First-principles data

Zn2SiO4-V; hybrid DFT (HSE06); calculated direct band gap: 4.39 eV; bandgap calculated with spin–orbit coupling (SOC): 4.22 eV; vs lab value: Zn2SiO4 (willemite, R-3): band gap 5.4 eV